DFT results

| formula | space group | system | theory | result |
|---|---|---|---|---|
| CuAuO2 | R-3m | at 6 GPa | DFT-PBE | unit cell dimension a 2.987 Å; lattice parameter c 18.23 Å; mass per unit volume 10.34 g cm⁻³; mean nearest-neighbor separation 2.008 Å; shortest O–neighbor distance in the first coordination shell 2.007 Å; longest O–neighbour distance in the first coordination sphere 2.011 Å |
| TiNbGe2Si2 | F222 | - | DFT-PBEsol | V/N 14.9 Å3/atom |